Computed values

crystal & space group & system & functional & d(Li–F) of the most stretched bond at shear strain γ = 17.5% [angstrom] \\
\hline
LiF & Fm-3m & in shear on (111) along [11-2], other stresses relaxed & DFT (r2SCAN) & 2.111 \\